Calculated properties

At the r2SCAN meta-GGA level, tetragonal FeNi₅Pd₂ (space group I4/mmm, tetragonal) shows a real part of the relative permittivity at 633 nm of -19 and an ε_2 at 633 nm of 23. At the r2SCAN meta-GGA level, monoclinic CoIrLa₈Ni₂ (space group P2/m, monoclinic) shows a real part of the relative permittivity at 633 nm of -1.3 and an ε_2 at 633 nm of 17. According to r2SCAN meta-GGA, orthorhombic IrNiSi₂ (space group Pmm2, orthorhombic) has a real part of the relative permittivity at 633 nm of 13 and an ε_2 at 633 nm of 15. According to r2SCAN meta-GGA, rhombohedral GaHf₄S₈ (space group R3̄m, rhombohedral) has a real part of the relative permittivity at 633 nm of 8.1 and an ε_2 at 633 nm of 1.1. According to r2SCAN meta-GGA, monoclinic GeSiTi (space group C2/c, monoclinic) has a real part of the relative permittivity at 633 nm of 7.0 and an ε_2 at 633 nm of 22. According to r2SCAN+U, platinum cobalt oxide delafossite has a real part of the relative permittivity at 633 nm of 5.3 and an ε_2 at 633 nm of 4.6. At the r2SCAN+rVV10 level, tetragonal Bi₄Y₂Zn (space group P4̄m2, tetragonal) shows a real part of the relative permittivity at 633 nm of 4.2 and an ε_2 at 633 nm of 18. At the r2SCAN meta-GGA level, cubic AgCa₆RhSr₂ (space group Fm3̄m, cubic) shows a real part of the relative permittivity at 633 nm of -6.0 and an ε_2 at 633 nm of 7.5. At the r2SCAN meta-GGA level, BaMgAg2 (space group R3m) shows a real part of the relative permittivity at 633 nm of -9.7 and an ε_2 at 633 nm of 7.7. According to r2SCAN+rVV10, Te3Se (space group Im-3m) has a real part of the relative permittivity at 633 nm of -33 and an ε_2 at 633 nm of 3.5. According to r2SCAN meta-GGA, monoclinic Cu₇Zr₂ (space group C2/m, monoclinic) has a real part of the relative permittivity at 633 nm of -7.0 and an ε_2 at 633 nm of 17. According to r2SCAN meta-GGA, TaMnPt2 (space group P4/mmm) has a real part of the relative permittivity at 633 nm of 7.1 and an ε_2 at 633 nm of 33. At the r2SCAN meta-GGA level, ScPd14Au (space group P4/mmm) shows a real part of the relative permittivity at 633 nm of -13 and an ε_2 at 633 nm of 19. At the r2SCAN meta-GGA level, tetragonal Ge₂Mn₃Ni₇ (space group I4/mmm, tetragonal) shows a real part of the relative permittivity at 633 nm of -0.52 and an ε_2 at 633 nm of 21. At the r2SCAN meta-GGA level, Ca3Ga2 (space group Immm) shows a real part of the relative permittivity at 633 nm of -5.1 and an ε_2 at 633 nm of 15. At the r2SCAN meta-GGA level, orthorhombic CaGePtSi (space group Cmcm, orthorhombic) shows a real part of the relative permittivity at 633 nm of -1.1 and an ε_2 at 633 nm of 8.9. At the r2SCAN meta-GGA level, hexagonal ordered Ta₂Ga₀.₅Al₀.₅B (space group P6̄m2, hexagonal) shows a real part of the relative permittivity at 633 nm of 4.8 and an ε_2 at 633 nm of 16. According to r2SCAN meta-GGA, monoclinic ordered Mg₀.₅Zn₀.₅AgGa (space group P2₁/m, monoclinic) has a real part of the relative permittivity at 633 nm of -14 and an ε_2 at 633 nm of 29. At the r2SCAN meta-GGA level, monoclinic As₂BiP₃Sc₆ (space group C2/m, monoclinic) shows a real part of the relative permittivity at 633 nm of 8.2 and an ε_2 at 633 nm of 13. According to r2SCAN meta-GGA, Zr6RhGa2 (space group P-62m) has a real part of the relative permittivity at 633 nm of 2.2 and an ε_2 at 633 nm of 22. At the r2SCAN meta-GGA level, Mg4In5 (space group I4/mmm) shows a real part of the relative permittivity at 633 nm of -39 and an ε_2 at 633 nm of 16. According to r2SCAN meta-GGA, monoclinic CaLaPdSi₂ (space group C2/m, monoclinic) has a real part of the relative permittivity at 633 nm of 2.2 and an ε_2 at 633 nm of 13. At the r2SCAN meta-GGA level, Zr4CuZn (space group I422) shows a real part of the relative permittivity at 633 nm of -8.9 and an ε_2 at 633 nm of 20. At the r2SCAN meta-GGA level, tetragonal Nb₆PtW (space group I4/mmm, tetragonal) shows a real part of the relative permittivity at 633 nm of -11 and an ε_2 at 633 nm of 31.